Within r2SCAN+rVV10, a single Bi atom adsorbed on Cu(110) is found to have a shortest adatom–Cu bond length at the global-minimum site of 2.68 angstrom, a height above the topmost atom of the clean surface at the most stable adsorption site of 1.55 angstrom, a Bader charge at the most stable site of 0.04 e and an unsigned Hirshfeld spin moment of the adatom in its ground-state adsorption site of 0.00 μB.
Within DFT-r2SCAN, the carbon-hydrogen pair (C_N–H_i) in 2H-aluminium nitride (charge +1, Cs symmetry, atom: the defect's H, with 1 C as neighbours) is found to have a largest eigenvalue of the on-site force-constant matrix (all other atoms held fixed) of 30.3 eV/Å², a second-largest eigenvalue of the single-atom Hessian (all other atoms frozen) of 2.65 eV/Å², an on-site force constant along the softest direction (all other atoms fixed) of 0.96 eV/Å² and a H − D isotopic difference in harmonic zero-point vibrational energy (ZPVE) of 74 meV.
Within r2SCAN+rVV10//rev-vdW-DF2, the reaction N2H4* → NH2NH* + H* on Ru(10-15) precovered with 2.2 tmm per nm² (1.35 nm² cell, tmm: trimethylenemethane) (remark: not checked against measurements; the layer rearranges into a lower form than its reference; the layer has a lower arrangement that the search missed; the search may have missed a lower arrangement of the layer) is found to have a ΔE of reaction with adsorbates at infinite separation of -0.63 eV.
An O vacancy with added F (charge +1; 1.2 Å into the amorphous In3GaZn2O8 from the interface; nearest its centre are F at 0.0 Å, Ga at 1.9 Å and In at 2.2 Å) in a stack of amorphous Al2O3/amorphous In3GaZn2O8 heterostructure was studied in PBEsol on HSE06 geometries (remark: atoms' shifts narrowly missed their lab check; one small model of the interface), where its Ga 2p ΔBE due to the defect (initial state, single atom, r = 1.9 Å from the defect centre) equals 0.66 eV, its In 3d ΔBE due to the defect (initial state, single atom, r = 2.2 Å from the defect centre) equals 0.58 eV, its initial-state O 1s binding-energy shift caused by the defect, mean over 2 atoms 2.8 Å from the defect's centre, the 3rd highest in value of 3 sorts there equals 0.32 eV, its initial-state defect-induced O 1s BE shift (mean of 2 atoms, 2.8 Å from the defect's centre, 2nd highest of 3 sorts there) equals 0.52 eV, its initial-state ΔBE(O 1s) due to the defect (single atom, highest ΔBE of 3 site types 2.8 Å from defect center) equals 0.58 eV and its In 3d ΔBE due to the defect (initial state, single atom, r = 2.9 Å from the defect centre) equals 0.46 eV.
Within PW6B95-D3(BJ)//ωB97X-D3(BJ), the product complex for the gas-phase abstraction reaction Pt(CH3)2(CO)2 + O → Pt(CH2)(CH3)(CO)2 + OH (2S+1 = 3) (remark: not checked against measurements) is found to have a relative enthalpy ΔH at 298 K (isolated reactants taken as zero) of -56.0 kJ/mol.
aqueous-phase scission of the silicon–oxygen bond in SiF3-OSiH3 (a molecular model for SiO2) by the OH⁻ ion (2 extra explicit H2O, [etchant] = 1 M, associative pathway) was studied in ωB97M-V/SMD//B3LYP-D4 (remark: this method missed its lab check), where its reactant complex (RC) electronic energy relative to infinitely separated reactants equals -17.4 kJ/mol, its Eel(INT1, adduct) − Eel(separated reactants) equals -161.8 kJ/mol, its ΔE‡_elec (separated reactants → TS2, Si–O bond formation) equals -133.5 kJ/mol, its relative electronic energy of the second intermediate (adduct, separated reactants set to zero) equals -138.1 kJ/mol, its electronic energy of the third TS with respect to the isolated reactants, Si-O bond cleavage coupled with transfer of 2 H equals -87.8 kJ/mol and its product complex (PC) electronic energy relative to infinitely separated reactants equals -153.9 kJ/mol.
gaseous InMeI2 (name: diiodo(methyl)indium) was studied in G0W0@ωB97X-D3(BJ)//ωB97X-D3(BJ) (remark: not checked against measurements), where its binding energy of occupied level 8, counted from the highest, with levels of like energy grouped equals 14.7 eV, its binding energy of occupied level 9, counted from the highest, with levels of like energy grouped equals 20.5 eV, its binding energy of occupied level 10, counted from the highest, with levels of like energy grouped equals 21.1 eV, its binding energy of occupied level 11, counted from the highest, with levels of like energy grouped equals 22.3 eV and its binding energy of occupied level 12, counted from the highest, with levels of like energy grouped equals 25.4 eV.
Within PBEsol ΔSCF on r2SCAN+rVV10 geometries, a C atom (in C11H10Co2O5; bonded to O and 2 Co) of the adsorbed product of the step CCTBA → CO* + C11H10Co2O5* (CCTBA dissociates at its Co-C bond) on clean TiN(100) slab (0.86 nm⁻² coverage) (remark: its lab check passed, but had no case like this; the product may have lower forms) is found to have a C 1s BE (vs. EF, one-point calibration to experiment) of 286.07 eV.